Computed values

When SrMgAu2Sn in I-4m2 is calculated with SevenNet-0 (machine-learned potential), the bulk modulus B0 is 57 GPa. We ran PBEsol on Hf2Ti2CN3 in Pmmm and found that its bulk modulus B0 is 276 GPa. When LiLa2RuO6 in C2/m is calculated with PBEsol (remark: not the ground state), the bulk modulus B0 is 116 GPa. We ran PBEsol on CsRb2BiF6 in R3 and found that its bulk modulus B0 is 24 GPa. When ScCdPt2In2 in P-4m2 is calculated with PBEsol, the bulk modulus B0 is 104 GPa. We ran PBEsol on CuGeP2 in I-42d and found that its bulk modulus B0 is 94 GPa. When Ti3MoAl2 in P-3m1 is calculated with PET-OMat-S (machine-learned potential), the bulk modulus B0 is 133 GPa. We ran HSE03 on Sr2CuPdAl6 in Amm2 and found that its bulk modulus B0 is 67 GPa. When SnGe7C2 in I-4m2 is calculated with LDA, the bulk modulus B0 is 91 GPa. When TaRe3 in P4/nmm is calculated with SevenNet-0 (machine-learned potential), the bulk modulus B0 is 307 GPa. We ran PBEsol on TlMgGaI2Br4 in C2 and found that its bulk modulus B0 is 18 GPa. When KNaSe in F-43m is calculated with LDA, the bulk modulus B0 is 24 GPa.